DFT results

| Formula | System | Theory | Remark | Zn 2p3/2 binding energy (referenced to the vacuum level of the adsorbate-free surface, calibrated to one measured line) [eV] |
|---|---|---|---|---|
| hydroxylated wurtzite ZnO(0001) with a bridging OH density of 5.6 × 10¹⁴ cm⁻² | surface Zn atom (bonded to 4 O; 1.3 Å below the adsorbate-free surface's top heavy atom; one of 3 alike) beside reacted ZnEt2 (split into C2H5Zn (on O) and C2H5 (on Zn)), coverage 0.92 per nm² | HSE06 ΔSCF on r²SCAN+rVV10 geometries | its lab check passed, but had no case like this; the slab has an unscreened polarization field; the slab's own field lowers the top's lines by roughly 0.2 eV against the substrate's; its calibration, in a metal, may not carry over; other products may be lower | 1024.75 |